Simulation summary

| Crystal | Case | Method | Remark | Adiabatic IP [eV] |
|---|---|---|---|---|
| gaseous FeO(OH) | name: hydroxooxoiron | CCSD(T)//ωB97X-D3(BJ) | not checked against measurements; a ground state's spin is unsure; spin-contaminated | 9.68 |